| Crystal | Symmetry | Case | Method | Result |
|---|---|---|---|---|
| TiF2 | P42/mnm | - | DFT (r2SCAN) | ΔH_f -3.14 eV/atom |
| Sn3MoO6 | P21/c | - | r²SCAN+rVV10 | average volume per atom 14.7 Å³/atom |
| MoRh2Cu | P21/m | - | DFT (r2SCAN) | ΔH_f -0.17 eV/atom |
| Tb2Zn3Ge5 | Pm | - | DFT (r2SCAN) | theoretical density 7.12 g/cm3; energy relative to the most stable decomposition products 81 meV/atom; total DOS at the Fermi energy 0.17 per eV per atom |
| SrInAlO4 | P4122 | - | DFT (r2SCAN) | ΔH_f -2.52 eV/atom |
| Li2CuAs | F-43m | - | hybrid DFT (HSE06) | computed bandgap energy 1.43 eV |
| Y2Rh3AuHg2 | Pm | - | r²SCAN+rVV10 | ΔH_f -0.58 eV/atom |
| BaMg2O3 | Immm | - | DFT (r2SCAN) | theoretical density 4.90 g/cm3; energy relative to the most stable decomposition products 46 meV/atom; E_coh 5.19 eV/atom |
| BaAgCl4 | Cmc21 | - | r²SCAN+rVV10 | ΔH_f -1.76 eV/atom |
| FePtInO5 | P1 | - | r²SCAN+U | computed bandgap energy 1.54 eV |
| Co2BPSe6 | P42nm | - | r²SCAN+rVV10 | largest local moment 2.11 μ_B; saturation magnetization 0.00 T; energy of the lowest non-ferromagnetic order relative to the ferromagnetic state -178 meV per magnetic atom |
| PbMg2O4 | R3m | - | DFT (r2SCAN) | ΔH_f -2.10 eV/atom |
| Ca4TiO5 | Cmcm | - | r²SCAN+U | computed smallest valence-to-conduction band separation at the same k-point 1.18 eV |
| SnIrS4 | Pbcm | - | DFT (r2SCAN) | theoretical density 5.52 g/cm3; energy relative to the most stable decomposition products 5 meV/atom; E_coh 4.20 eV/atom |
| CaCuNiTe3 | P21/m | - | DFT (r2SCAN) | average volume per atom 25.1 Å³/atom |
| YRhCdSi | Pnma | no spin | DFT (r2SCAN) | theoretical density 7.34 g/cm3; E_coh 4.61 eV/atom; total DOS at the Fermi energy 0.354 per eV per atom |